First-principles data

Formula  Symmetry  Method  Formation enthalpy [eV per atom]
ZrTa2Co9  R-3m  DFT (r2SCAN)  -0.09
KSrUBr₆  P3̄1c, No. 163  r2SCAN+U  -2.05
Mg2RhAg  P4/mmm  DFT (r2SCAN)  -0.38
Sc2NiPtGa4  Amm2  DFT (r2SCAN)  -0.81
La₄NiSb  P2₁/m, No. 11  DFT (r2SCAN)  -0.58
BiAlO₃  Pmc2₁, No. 26  DFT (r2SCAN)  -2.26
Na3NpO4  Fmmm  r2SCAN+U  -2.53
TbPdGa₂  Cmcm, No. 63  DFT (r2SCAN)  -0.86
Au4Ge  Cmmm  DFT (r2SCAN)  0.09
Cu₃Au₄Al₂  C2/m, No. 12  DFT (r2SCAN)  -0.22
Sc₃Ni₂Ru  P4/mmm, No. 123  DFT (r2SCAN)  -0.54
Y₃Pd₄Ge₆  P2₁/m, No. 11  DFT (r2SCAN)  -0.78
ScPd₅Al  P4/mmm, No. 123  DFT (r2SCAN)  -0.78
SrCu₂In₂  C2/m, No. 12  DFT (r2SCAN)  -0.29
C₁₀H₁₀CdI₂N₁₀  P1̄, No. 2  r2SCAN+rVV10  -0.08
Tl₂CeUS₄  P2/m, No. 10  r2SCAN+rVV10  -1.50